Simulation summary

DD-PBE0 on r2SCAN geometries run on excess Ru atom in non-crystalline Y2O3, charge state +2, averaged over cells (remark: not checked against measurements; a learned potential made the glass; may be too low, as a lower state was found; a lower path may be missing) finished: barrier to migrate 10 Å from its lowest site = 3.47 eV
HSE06 hybrid DFT run on Hf-on-Al substitutional defect near the amorphous HfO2/amorphous Al2O3 heterointerface, 2.1 Å deep in the a-Al2O3 layer measured from interface 1, bonded to 5 O (remark: one site in one model) finished: net spin moment (charge state 0) = 1 μB, length of the Hf atom's shortest bond, to O (charge state 0) = 2.015 Å, intrinsic atomic orbital (IAO) charge of the Hf atom (charge state 0) = 1.41 e, largest Hirshfeld spin of one atom, on Hf (charge state 0) = 0.43 μB
LAK on r2SCAN geometries run on non-crystalline In–Ga–Zn oxide with [In]:[Ga]:[Zn] = 10:1:1, O atom (bonded to 4 In at 2.06 to 2.58 Å), quenched structure 5, no defects (remark: such values missed their lab check; a learned potential made the glass) finished: quadrupole coupling C_Q of ¹⁷O = -1.27 MHz
r2SCAN+rVV10 run on hydroxyl-terminated hexagonal La2O3(0001) with a surface OH density of 10.0 nm⁻², O atom (in C3H7AlO; bonded to C and Al) of the adsorbed product of the step O-H* + O-AlMe(OiPr)* → (O)2Al(OiPr)* + CH4 (earlier: AlMe2(OiPr) monomer binds at O-H and loses Me as CH4), surface coverage 0.83 nm⁻² (remark: one of several forms of this termination; the surface is metastable, as it has a lower form; the product may have lower forms) finished: bond length O-C = 1.41 Å, bond length O-Al = 1.74 Å, height above the adsorbate-free surface's top heavy atom = 1.7 Å
RPBE//r2SCAN+rVV10 run on Si3N4 (amorphous, surface NH2: 4.3 nm⁻², surface NH: 4.3 nm⁻²), etch step (*N)SiF3 + HF(g) → *NH + SiF4(g) (HF breaking the last Si-N back bond, with a neighbouring group of the surface as the proton's relay; once the site has reacted with 2 HF), surface Si with pre-reaction bonds to F of 1.57, 1.58 and 1.59 Å and to N of 1.68 Å, of which the 1.68 Å one breaks, lateral cell area 1.16 nm² (remark: not checked against measurements; one patch of a glass that a learned potential made; one site of one small amorphous model; the reference surface relaxed to a lower form; the surface is metastable, as it has a lower form) finished: adsorption energy before reaction (negative if bound) = -0.46 eV, reaction energy (from the separated reactants to the separated products, at the best site found) = -1.40 eV
HSE06 hybrid DFT run on monoclinic zirconia [P2_1/c, no. 14], (Ti_Zr–N_O) defect complex, charge 0, spin 1/2, on the O site with 3 Zr at a mean 2.09 Å, about C1 symmetry, nucleus: O with 3 Zr at 2.14 to 2.23 Å and 1 Ti at 2.35 Å, 2.91 Å from the atom with the most spin (remark: this charge is never the stable one) finished: principal ¹⁷O hyperfine value (smallest in size) = -5.19 MHz, principal ¹⁷O hyperfine value (middle in size) = -5.26 MHz, principal ¹⁷O hyperfine value (largest in size) = -14.1 MHz, core-polarization part of the isotropic ¹⁷O hyperfine coupling = 2.17 MHz
r2SCAN+rVV10//rev-vdW-DF2 run on reaction Al(CH3)2(Cp)* → Al(CH3)2* + (Cp)* on Al-terminated RuAl(100) (remark: the same calculation in rev-vdW-DF2 missed its lab check; an adsorbate's ring lies on the surface, and has nearly left its metal) finished: activation barrier from the adsorbed reactant = 0.16 eV
rev-vdW-DF2//r2SCAN+rVV10 run on SiMe3Cl adsorbed on bare amorphous HfO2, coverage 0.84 per nm², reacted: split into SiC3H9 (on O) and Cl (on Hf), 1 Si-Cl bond opened (remark: not checked against measurements; one small patch, and a learned potential made the glass; other products may be lower) finished: reactive adsorption energy from the gas (negative if exothermic) = -2.58 eV